DFT results

* vapor-phase conversion of TaH(CH3O)4 and AlH3 into TaH2(CH3O)3 and AlH2(CH3O) by exchange of ligands: collision-limit rate theory on r2SCAN-D4//ωB97X-D3(BJ) (remark: not checked against measurements; no saddle was found, and the real rate may be far lower; the pair may be trapped as a complex) log10 of an upper bound on the rate constant in cm³ molecule⁻¹ s⁻¹ (100 °C, high-pressure limit) -9.7, log10 of an upper bound on the rate constant in cm³ molecule⁻¹ s⁻¹ (200 °C, high-pressure limit) -9.5, log10 of an upper bound on the rate constant in cm³ molecule⁻¹ s⁻¹ (300 °C, high-pressure limit) -9.4, log10 of an upper bound on the rate constant in cm³ molecule⁻¹ s⁻¹ (400 °C, high-pressure limit) -9.3
* CHOH adsorbed on Ru(0001) precovered with 9.8 O per nm², 1.02 nm² cell: rev-vdW-DF2 net Bader charge on the adsorbate 0.17 e, work function change on adsorption -0.35 eV, highest harmonic wavenumber of the adsorbate 2965 cm-1